* α-cristobalite SiO2(101) with a single-silanol density of 4.9 nm⁻², band of the O-H stretch of weakly hydrogen-bonded OH bonded to Si (the lower in wavenumber of 2 such; one mode per cell) at the reacting site before the step O-H* + Ru(EtCp)(dmpd) → O-Ru(dmpd)* + EtCpH (dmpd = 2,4-dimethylpentadienyl), computational cell 1.6 nm² in area: r²SCAN+rVV10 (remark: such values missed their lab check in r2SCAN+rVV10; rough for a hydrogen-bonded group) anharmonic wavenumber ν̃_anh (Morse approximation) 3500 1/cm
* (0001) face of beta-Si3N4 carrying 6.0 NH2 sites and 6.0 NH sites per nm², band of the antisymmetric N-H stretch of weakly hydrogen-bonded NH2 bonded to Hf and Si (the lower in wavenumber of 2 such; one mode per cell) at the reacting site after the step N-HfCl2(NH2)* + NH3 → N-HfCl(NH2)2* + HCl (earlier: HfCl4 binds at N-H and loses Cl as HCl, then NH3 replaces the grafted group's Cl with NH2, releasing HCl), computational cell 1.5 nm² in area: r²SCAN+rVV10 (remark: such values missed their lab check in r2SCAN+rVV10; the product may have lower forms; rough for a hydrogen-bonded group) anharmonic wavenumber ν̃_anh (Morse approximation) 3361 1/cm